| compound | case | method | remark | ¹⁷O C_Q [MHz] |
|---|---|---|---|---|
| a-InGaZnO4 at a low density of 4.75 g/cm³ | O atom (bonded to 3 Ga at 1.87 to 1.96 Å), quenched structure 7, no defects | LAK on r2SCAN geometries | such values missed their lab check; a learned potential made the glass | 4.87 |